Calculated properties

Pb adatom on free-standing single-layer 1H-MoS2 with a 21.8° tilt boundary of 5- and 7-fold rings containing S-S bonds, adsorbed state, relaxed
functional: r2SCAN+rVV10
remark: the spin state depends on the k-mesh
Hirshfeld magnetic moment of Pb: 0.00 μB
total magnetic moment: 2 μB

BPSG (Si28B6P4O75 model, Si:B:P = 14:3:2), reaction B-O + H2O → B-OH + H-O of one molecule with one B-O bond, at one 1.37 Å bond picked for a low transition state, with the attacked B bonded to 3 O, and the leaving O to 1 B and 1 Si at an angle of 123° to the bond, in the product
functional: r2SCAN+rVV10
remark: the glass is a bond-switching model; other bonds change too
Bader charge on B at the site of attack: 2.45 e
leaving O Bader charge: -1.51 e
q_Bader(O of the molecule): -1.47 e
AIM charge on the hydrogen atom being transferred: 0.69 e

orthorhombic RhSi in Pnma, no. 62, freestanding 0.31 nm (010) film, conduction along [100] at 300 K, 2 atomic planes thick
functional: PBEsol on rescaled r2SCAN geometries
remark: not checked against measurements; very sensitive to the Fermi level
width-normalized ballistic conductance: 1.71 G₀/nm
area-normalized ballistic conductance: 0.431 ×10¹⁵ S/m²
ballistic conductance per unit area relative to bulk: 3.61
relative conductivity σ/σ_bulk (constant-τ approximation, same τ for both): 7.53

gas-phase dissociative electron attachment e⁻ + MoCpH(CO) → MoH(CO)⁻ + Cp
functional: ωB97M-V//ωB97X-D3(BJ)
remark: not checked against measurements; a ground state's spin is unsure
thermochemical onset at 0 K: 3.05 eV

cubic In2O3, carbon replacing oxygen, C1-symmetric defect with net charge +2
functional: RPBE at r2SCAN's lattice
mean C–O distance (defect C to 2 O neighbours): 1.294 Å

an α-In2Se3-type monolayer of Ga2S3, relaxed from a polar start, fourfold metal below and sixfold above
functional: HSE06 on r2SCAN+rVV10 geometries
remark: not checked against measurements
out-of-plane dipole moment per unit area P_2D (positive upward): -14.72 pC/m
electric potential of the vacuum above relative to the vacuum below: -1.663 V

cubic C in Fd-3m, no. 227, [210] tensile deformation with full transverse and shear relaxation
functional: HSE06 on r2SCAN geometries
remark: past the first instability in r2SCAN; on a coarse k-mesh that may miss the band edges
Eg at σ_max(r2SCAN): 0.32 eV

bare Si(100), with buckled dimers (p(2×2)), band of the antisymmetric C-H stretch of CH2 bonded to C and N (the lower in wavenumber of 2 such; one mode per cell) at the reacting site after the step Hf(NEtMe)4 → Hf(NEtMe)3* + NEtMe*, 1.2 nm² cell
functional: rev-vdW-DF2
remark: the product may have lower forms
ν̃_harm: 2866 1/cm